Simulation summary

According to MS2, Hf2RhAu3 (P4mm) has a formation energy of -0.7 eV/atom.
At the HSE06 hybrid DFT level, SnGe3SSe3 (I4mm) (remark: doubtful: it includes the strain energy of another functional's geometry) shows a formation energy of -0.2 eV/atom.
According to SevenNet-0 (machine-learned potential), TiAgPtAl (I-4m2) has a formation energy of -0.6 eV/atom.
At the SG4 level, BaSr3Pt4Te4 (C2/m) (remark: doubtful: it includes the strain energy of another functional's geometry) shows a formation energy of -1.0 eV/atom.
At the DFT (PBEsol) level, ScCsSe2O8 (P-3m1) shows a formation energy of -1.6 eV/atom.
According to MACE-MPA-0 (machine-learned potential), Al2BN2Sb (P3m1) has a formation energy of -0.5 eV/atom.
At the SevenNet-0 (machine-learned potential) level, Hf2Nb5 (I4/mmm) shows a formation energy of 0.0 eV/atom.
According to r2SCAN meta-GGA, BaWO3 (Pm-3m) has a formation energy of -2.6 eV/atom.
At the r2SCAN meta-GGA level, MoSn4C5 (P3m1) shows a formation energy of 0.8 eV/atom.
At the mBEEF level, Nb2MoWSe10 (P-4m2) (remark: doubtful: it includes the strain energy of another functional's geometry) shows a formation energy of -0.1 eV/atom.
According to SevenNet-l3i5 (machine-learned potential), LiSbO3 (R-3c) has a formation energy of -1.6 eV/atom.
According to DFT-LDA, BaBiLiSSe2 (Cmcm) (remark: doubtful: it includes the strain energy of another functional's geometry) has a formation energy of -1.3 eV/atom.
According to SCAN, Ti2WMoS8 (Pmm2) (remark: doubtful: it includes the strain energy of another functional's geometry) has a formation energy of -1.1 eV/atom.
According to DFT-LDA, CoPtCu6 (P-6m2) has a formation energy of 0.1 eV/atom.
At the r2SCAN meta-GGA level, Sn2Cd2SeTe3 (Cmmm) shows a formation energy of -0.4 eV/atom.
At the HSE06 hybrid DFT level, Cu5Co2Ni5 (C2/m) (remark: doubtful: it includes the strain energy of another functional's geometry) shows a formation energy of 0.0 eV/atom.
At the r2SCAN meta-GGA level, YTaBi2O8 (Imm2) shows a formation energy of -2.2 eV/atom.
At the r2SCAN meta-GGA level, HfCu6Sb (P4/mmm) shows a formation energy of 0.0 eV/atom.
According to r2SCAN meta-GGA, CsLaGe2O6 (P4/mmm) has a formation energy of -2.2 eV/atom.
According to r2SCAN meta-GGA, CaPb4Te5 (I4/m) has a formation energy of -0.8 eV/atom.
According to DFT-LDA, CsNa2AgO2 (I4/mmm) has a formation energy of -1.3 eV/atom.
At the MACE-MPA-0 (machine-learned potential) level, TaNi7 (P-6m2) shows a formation energy of -0.1 eV/atom.
According to SevenNet-0 (machine-learned potential), RbLi3Ga4H4 (Pm) (remark: doubtful: it relaxed to a cell whose proportions differ from the given one's by over 8%) has a formation energy of -0.2 eV/atom.
At the PET-OMat-S (machine-learned potential) level, LaScCu2Ni2 (P-3m1) shows a formation energy of -0.3 eV/atom.